First-principles data

Formula & Space group & Theory & Interband ε$_2$ at 0.5 eV & Interband ε$_2$ at 0.75 eV & Interband ε$_2$ at 1 eV & Interband ε$_2$ at 1.25 eV & Interband ε$_2$ at 1.5 eV & Interband ε$_2$ at 2 eV \\
\hline
ScIrGaAl$_4$ & No. 123 & r2SCAN meta-GGA & 30 & 24 & 22 & 21 & 19 & 19 \\